| crystal | symmetry | system | functional | result |
|---|---|---|---|---|
| YV6Sn6 | P6/mmm | - | DFT-PBE | V/N 19 Å^3/atom |
| hexagonal In2GaAlO6 | P-6m2, No. 187 | (0001) in-plane biaxial strain of +1% | MACE-MPA-0 (machine-learned potential) | elastic strain energy 2.082 meV per atom; mean in-plane stress σ_∥ (positive = tensile) 2.792 GPa |
| NiAs-type NiTe | P6_3/mmc, No. 194 | - | DFT-PBEsol | minimum optical phonon frequency ω_min at the Γ point (imaginary modes negative) 100.8 cm^-1 |
| WSTe | P-3m1 | -1.5% biaxial strain in the (0001) plane | PBE0 | theoretical minimum direct band gap 2.719 eV |